Calculated properties

Compound, Space group, System, lab value, Theory, Remark, Result
CeAgGe, P63mc, -, -, PBEsol+SOC, -, magnetic moment per atom 0.31 Bohr magnetons per atom
YAgSe2, C2/m, -1% biaxial strain in the (010) plane, "unstrained YAgSe2 (orthorhombic, AgErSe2 type, P212121): density = 5.79 g/cm³ (X-ray density)", r2SCAN, -, cell length a 15.42 Å; unit-cell parameter b 4.219 Å; c lattice constant 7.145 Å; mass density 5.686 g/cm^3; average nearest-neighbour interatomic distance 2.691 Å; min. Y–1NN distance 2.859 Å
AuZn2Al6, P-62m, -, -, MACE-MPA-0 (machine-learned potential), -, formation enthalpy -0.04 eV per atom
ZrRhNiIn, F-43m, -, -, LDA, -, formation enthalpy -0.58 eV per atom
BaY2O2, I4/mmm, -, -, LDA, -, volume per atom 26.9 Å³/atom
ordered Ba2In2.5Ga0.5Si, Imm2, -, -, r2SCAN, doubtful: two programs disagree under PBEsol, mass density 5.298 g/cm^3; average distance between Ga and its 3 nearest neighbours 2.617 Å
Na2MgZrSe4, P2/m, +0.5% (010) biaxial strain, -, vdW-DF-cx, -, theoretical band gap 0.69 eV
ordered Al0.25In0.25Ga0.5Sb0.75As0.25, Cm, -, -, MACE-MPA-0 (machine-learned potential), -, bulk modulus 48 GPa